Simulation summary

Ba2WMoO6 in I4/mmm / r²SCAN+U (remark: the magnetic order is undecided) / net magnetic moment μ 0.00 μ_B/atom
tetragonal LiCuAs in P4/nmm, no. 129 / r²SCAN+rVV10 / net magnetic moment μ 0.00 μ_B/atom